Task: estimate the PBEsol on r2SCAN geometries result for shear displacement of 1/3[2$\bar{1}$$\bar{1}$0] across the (0001) slip plane in Zr in P6$_{3}$/mmc (remark: not checked against measurements; the true top may lie between two points).
Answer: γ$_{usf}$, relaxed parallel as well as perpendicular to the slip plane 249 mJ/m²

Q: What does LDA on r2SCAN geometries give for slip by 1/2[1-11] on (110) in RuTi in Pm-3m (remark: not checked against measurements)?
A: The γ$_{usf}$, relaxed parallel as well as perpendicular to the slip plane is 1665 mJ/m².

Q: What does PBEsol on r2SCAN geometries give for shear displacement of 1/3[$\bar{1}$100] across the (0001) slip plane in SiC in P6$_{3}$mc (4H polytype, glide set, n = 2×10²⁰ cm⁻³ (free electrons)) (remark: not checked against measurements)?
A: The unstable SFE with out-of-plane relaxation only is 2985 mJ/m² and the generalized stacking fault energy (GSFE) at the end of the slip path, relaxed only normal to the fault plane is 1.6 mJ/m².

Task: estimate the LDA on r2SCAN geometries result for shear displacement of 1/2[1$\bar{1}$0] across the (111) slip plane in InAs in F$\bar{4}$3m (on the shuffle plane, electron density n$_{e}$ = 10×10²⁰ /cm³ (free carriers)) (remark: not checked against measurements).
Answer: γ$_{usf}$, relaxed parallel as well as perpendicular to the slip plane 472 mJ/m²

Q: What does HSE06 on r2SCAN geometries give for slip by 1/3[-12-10] on (10-10) in AlN in P63mc (between atomic planes 1.75 Å apart, under 3% compressive strain along the plane's normal, counting the work against that constant stress) (remark: not checked against measurements)?
A: The unstable SFE with out-of-plane relaxation only is 3009 mJ/m².

Q: What does PBEsol on r2SCAN geometries give for slip by 1/2[1-10] on (111) in GaSb in F-43m (in the shuffle set, under 2% tensile biaxial strain in the plane) (remark: not checked against measurements)?
A: The unstable SFE with out-of-plane relaxation only is 903 mJ/m².

Q: What does LDA on r2SCAN geometries give for shear displacement of 1/2[110] across the (001) slip plane in BAs in F$\bar{4}$3m (slip between atomic layers separated by 1.20 Å) (remark: not checked against measurements)?
A: The unstable SFE with out-of-plane relaxation only is 4813 mJ/m².

Q: What does RPBE on r2SCAN geometries give for slip by [110] on (001) in CoSi in P213 (between atomic planes 1.28 Å apart) (remark: not checked against measurements)?
A: The unstable SFE with out-of-plane relaxation only is 2458 mJ/m².

Task: estimate the PBEsol on r2SCAN geometries result for shear displacement of 1/6[11$\bar{2}$] across the (111) slip plane in ZnS in F$\bar{4}$3m (glide set, hole-doped to 10×10²⁰ h⁺/cm³) (remark: not checked against measurements).
Answer: unstable SFE with out-of-plane relaxation only 738 mJ/m² and generalized stacking fault energy (GSFE) at the end of the slip path, relaxed only normal to the fault plane 14.1 mJ/m²

Q: What does DFT-r2SCAN give for slip along [001] on the (110) plane of AlRh in Pm$\bar{3}$m (2% biaxial tensile strain in the plane) (remark: not checked against measurements; the true top may lie between two points)?
A: The γ$_{usf}$, relaxed parallel as well as perpendicular to the slip plane is 960 mJ/m² and the fraction of the full slip at which the generalized stacking fault energy peaks, also relaxed laterally is 0.71.

Task: estimate the LDA on r2SCAN geometries result for slip along [010] on the (101) plane of IrSi in Pnma (cut between planes with d = 1.69 Å, axes chosen so that c > a > b) (remark: not checked against measurements).
Answer: unstable SFE with out-of-plane relaxation only 1503 mJ/m²

Q: What does PBEsol on r2SCAN geometries give for shear displacement of 1/2[1$\bar{1}$0] across the (111) slip plane in InP in F$\bar{4}$3m (shuffle plane, p-type with a carrier density of 10×10²⁰ cm⁻³) (remark: not checked against measurements)?
A: The unstable SFE with out-of-plane relaxation only is 863 mJ/m².